CaSn₂O₃ [Pnma], nitrogen at the oxygen position (NO) (site 2 of 2), N doping level: 4.17%; rVV10; net spin magnetisation per cell: 1 Bohr magnetons; largest single-site spin moment (m_max): 0.449 Bohr magnetons